First-principles data

formula	space group	method	m_e* (DOS) [m_e]	N_c at 300 K [cm^-3]	CB1–CB2 separation [eV]	effective hole mass [m_e]	valence band DOS mass [m_e]	VB effective density of states at 300 K [cm^-3]
AuScSe₃Sr	Cmcm	r2SCAN meta-GGA	1.3	3.7e+19	0.00	0.69	0.98	2.4e+19